adlayer of acac on Si-terminated PtSi(011) (axes b < a < c), 1.58 nm² cell, acac: acetylacetonate / r²SCAN+rVV10//rev-vdW-DF2 (remark: not checked against measurements; may be too high, as it was run without spin) / adlayer formation energy per adsorbate at 0.6 nm⁻², from CH₄(g), H₂O(g) and H₂(g) 3.68 eV / adlayer formation energy per adsorbate at 3.8 nm⁻², from CH₄(g), H₂O(g) and H₂(g) 4.31 eV / adlayer formation energy per adsorbate at 4.4 nm⁻², from CH₄(g), H₂O(g) and H₂(g) 4.56 eV
the Σ31 (651)[-111] symmetric tilt grain boundary in CsCl-type NiAl / r²SCAN (remark: not checked against measurements; a lower structure may exist; may depend on the cell's size) / work of separation of the interface 2.66 J/m2